DFT results

Within PBE+U, MnZn2O3 (Immm) is found to have a net magnetic moment μ of 0.0 μ_B/atom.